DFT results

According to PBEsol, NbWNi2Ge2 [Pmn21] has a formation energy of -0.35 eV/atom.

According to PBEsol, the (10-10) surface of Po [R-3m] (8.2 Å film) has a mean distance to the nearest neighbour of 3.072 Å, a distance between the film's outermost nuclei of 6.377 Å and a shortest distance between two atoms of 3.005 Å.

According to MACE-MPA-0 (machine-learned potential), the Fe$_3$Co$_2$(001) surface [I4/mmm, No. 139] (film 21.1 angstroms in thickness) has a surface energy of 2.57 J/m2.

According to HSE06, Ti$_6$ZnAs$_2$ [P$\bar{6}$2m, No. 189] (remark: doubtful: it includes the strain energy of another functional's geometry) has a formation energy of -0.66 eV/atom.

At the SOGGA level, W$_3$Co$_2$Al$_3$ [P$\bar{6}$2m, No. 189] shows a calculated band gap of 0.00 eV.

At the RS-DDH level, a neutral Li monovacancy (site 5 of 5) in Li$_8$TeSe$_3$O$_{16}$ [P2, No. 3] (28-atom supercell) shows a net spin moment of the cell of 1 μB.

At the HSE06 level, MgMnSTe [Pmc2$_1$, No. 26] shows a magnetic moment of 1.25 μB/atom.

At the r2SCAN level, the Y$_2$AgSe(001) surface [Cmcm, No. 63] (film 6.2 angstroms in thickness) shows a work function of 3.00 eV.

According to HSE06, an Au-on-Rh substitution in A15 Nb$_3$Rh (12.5% Au-doped) has a density of states within about 0.4 eV of the Fermi level of 0.652 states/eV per atom.

According to HSE12, an Ir-on-Bi substitution in rhombohedral BiAlO$_3$ [R3c, No. 161] (12.5% Ir-doped) has a calculated widest gap near the Fermi level of 4.077 eV and a calculated gap between filled and empty levels of 4.077 eV.

According to HSE06, the Cs$_2$SeF$_4$Cl$_2$(101) surface [I4/m, No. 87] (film 5.8 angstroms in thickness) (remark: doubtful: it includes the strain energy of another functional's geometry) has a surface energy of 0.08 J/m2.

According to HSE06, a Ni-on-Cu substitution in BaCu$_2$Al$_3$ [Cmcm, No. 63] (1 of 8 replaced) has a density of states within about 0.4 eV of the Fermi level of 0.248 states/eV per atom.

At the optB88-vdW level, YInCu$_2$Sn$_2$S$_6$ [C2, No. 5] shows a hole mass (harmonic mean over directions) of 0.965 m_e.

According to rev-vdW-DF2, the TaNb$_2$Ge$_2$(100) surface [P4/mbm, No. 127] (film 10.2 angstroms in thickness) (remark: doubtful: it includes the strain energy of another functional's geometry) has a surface energy of 2.19 J/m2.

At the vdW-DF-cx level, Zn$_6$S$_2$TeSe$_3$ [P1, No. 1] shows a calculated band gap of 1.44 eV.

According to PBEsol, AgAsSe [Pnma, No. 62] has a reflectance at 589 nm of 38.76 %, an extinction coefficient at 589 nm of 1.585, a refractive index at 193 nm of 1.967 and an extinction coefficient at 193 nm of 1.783.